Simulation summary

| Formula | Functional | Remark | Ea,fwd (from the adjacent pre-TS minimum) [eV] | Intrinsic reverse barrier from the local minimum adjoining the transition state on the product side [eV] |
|---|---|---|---|---|
| reaction CH2NH* → CH2N* + H* on η2-CuAl(001) | non-spin-polarized r²SCAN+rVV10//rev-vdW-DF2 in VASP | the same calculation in rev-vdW-DF2 missed its lab check; these minima needn't be the lowest | 1.197 | 0.687 |